formula; system; functional; remark; log10 of the rate of crossing the barrier in s⁻¹ (from the gas at 1 Torr, per free site, 100 °C); log10 of the rate of crossing the barrier in s⁻¹ (from the gas at 1 Torr, per free site, 200 °C); log10 of the rate of crossing the barrier in s⁻¹ (from the gas at 1 Torr, per free site, 300 °C); log10 of the rate of crossing the barrier in s⁻¹ (from the gas at 1 Torr, per free site, 400 °C); log10 of the rate constant of crossing the barrier in s⁻¹ (from the adsorbed state, 100 °C); log10 of the rate constant of crossing the barrier in s⁻¹ (from the adsorbed state, 200 °C)
α-cristobalite SiO2(101) surface with a single-silanol density of 4.9 nm⁻²; "reaction O-Hf(C5H5)(NMe2)2* + MeOH → O-Hf(C5H5)(NMe2)(OMe)* + HNMe2 (co-reactant's ligand exchange; following O-H* + HfCp(NMe2)3 → O-Hf(C5H5)(NMe2)2* + HNMe2; the grafted Hf is bonded to one O of the surface), 1.63 nm² supercell"; transition-state theory on RPBE//r2SCAN+rVV10; "r2SCAN+rVV10 missed its lab check on barriers; a higher saddle may lie on the way; a lower path may exist"; -3.4; -2.4; -1.8; -1.3; 6.0; 7.4